Calculated properties

revTPSS run on w-boron nitride (P6_3mc), (10-10) surface plane, 8.9 Å film finished: electron affinity (EA) = 2.48 eV [measured: BN (cubic, F-43m): electron affinity -0.3 eV]
optB88-vdW run on WVS2Se2 (P3m1), bismuth dopant on a tungsten site, 1 in 4 finished: mean density of states in a window of roughly ±0.4 eV centred on E_F = 0.523 states/eV per atom, spin polarisation in the vicinity of the Fermi level = -15.49 %, M_tot per cell = 2.51 Bohr magnetons, maximum local spin moment = 0.663 Bohr magnetons
LAK run on ordered Sb2Se0.5Te2.5 (P-1), germanium dopant on an antimony site (next to 2 Se and 4 Te), 1 in 12 (remark: doubtful: it includes the strain energy of another functional's geometry) finished: ΔE_sub = 0.50 eV
PBEsol run on TaVC (P3m1), (11-20) surface plane, 7.5 Å film finished: E_surf = 3.64 J m-2
MACE-MPA-0 (machine-learned potential) run on ordered SnSSe0.5Te0.5 (P1), phosphorus dopant on a sulfur site (site 4 of 4), 1 in 8 (remark: doubtful: it includes the strain energy of another functional's geometry) finished: ΔE_sub = 1.54 eV
HSE06 run on Bi3Te2Se (P3m1) finished: calculated largest spacing between adjacent energy levels near the Fermi level = 0.398 eV, calculated occupied-unoccupied gap = 0.398 eV
PET-OMat-S (machine-learned potential) run on W2Mo (I4/mmm), (001) surface plane, 9.4 Å film finished: E_surf = 3.88 J m-2
HSE06 run on SnSb2Te4 (R-3m) finished: calculated VBM–CBM gap = 0.28 eV